Simulation summary

crystal & space group & system & method & remark & result & measured \\
\hline
Heusler Cu2HfAl & Fm-3m & (110) surface & r2SCAN+rVV10 & - & WF 4.58 eV & - \\
sphalerite (zinc monosulfide) & - & - & DFT-HSE06 & - & calculated electronic band gap 3.38 eV & band gap = 3.6 eV (sphalerite, at Γ) \\
YGaCl (yttrium gallium chloride) & P-3m1 & - & r2SCAN+rVV10 & - & E$_{exf}$ 13.2 meV Å⁻² & - \\
SrIr$_2$Ge$_2$ (strontium iridium germanide) & I4/mmm & - & r2SCAN+rVV10 & - & magnetization M 0.00 Bohr magnetons per atom & - \\
D022 TaNi$_3$ (112) surface & - & spin-paired calculation & r2SCAN+rVV10 & - & WF 5.02 eV & - \\
NbSi$_{31}$ (niobium silicide) & I-43m & (110) facet & DFT-r2SCAN & perhaps lowered by a distortion & E$_{surf}$ 1.42 J m-2 & - \\
Heusler Cu$_2$ZrAl & - & - & r2SCAN+rVV10 & - & ρ 6.88 g/cm³; ΔE vs. competing phases 7 meV/atom; cohesive energy of the solid 4.89 eV/atom; DOS at the Fermi level 0.30 per eV per atom & - \\
Sr2AuO2Br & R-3m & - & r2SCAN+rVV10 & - & calculated electronic band gap 2.85 eV & - \\
zinc-blende InP & F-43m & interstitial Na & the study of a defect (r2SCAN, against HSE06's band edges) & - & formation energy of the defect with the Fermi level at mid-gap, under growth conditions that favour it 0.47 eV & - \\
Zr2ON2 & C2/m & - & QSGW & - & minimum vertical gap E$_g$,dir in qsGW 3.71 eV & - \\
monoclinic gallium sesquioxide & - & - & an optimally tuned hybrid with spin-orbit coupling & - & calculated electronic band gap 5.12 eV & band gap = 4.8 eV \\
HfSi31 & I-43m & (100) surface & DFT-r2SCAN & may be polar & E$_{surf}$ 1.40 J m-2 & - \\